{"compound": "gas-phase dissociation Rh(OMe)2 → Rh(OMe) + OCH3", "method": "r2SCAN-D4//ωB97X-D3(BJ)", "remark": "not checked against measurements", "bond dissociation energy (BDE) at 0 K [eV]": 3.25}